With r2SCAN ΔSCF, we obtain for the Y–W complex (Y_Zr–W_Hf) in ordered Hf₀.₅Zr₀.₅O₂ (space group Pc, #7) (polar orthorhombic phase, Hf and Zr in alternate (001) planes, charge +1, atom: Y with 8 O at 2.21 to 3.00 Å, part of the defect) (remark: such values missed their lab check, which had only other elements) a core-level Y 3d binding-energy shift (relative to Y on Hf's site at charge -1) of 0.49 eV, an initial-state part of the Y 3d shift (relative to Y on Hf's site at charge -1) of 0.49 eV and a final-state (screening) part of the Y 3d shift (relative to Y on Hf's site at charge -1) of 0.00 eV.
Calculations on Y on La's site next to Zr on La's site in hexagonal La2O3 (space group P-3m1) (charge -1, atom: Y with 6 O at 2.21 to 2.45 Å, part of the defect) with PBEsol ΔSCF on r2SCAN geometries (remark: such values missed their lab check, which had only other elements) yield a core-level Y 3d binding-energy shift (relative to Y on La's site at charge 0) of -0.51 eV.
Calculations on the Si–N complex (Si_Y–N_O) in cubic Y₂O₃ (charge +2, on the Y site with 6 O at 2.25 to 2.33 Å, atom: Y with 5 O at 2.17 to 2.27 Å and 1 N at 2.41 Å, 2.4 Å from the defect) with HSE06 ΔSCF on r2SCAN geometries (remark: such values missed their lab check, which had only other elements) yield a core-level Y 3d binding-energy shift (relative to the same site in the perfect crystal) of 0.48 eV and a core-level Y 3d binding-energy shift (relative to the mean over Y's sites in the perfect crystal) of 0.45 eV.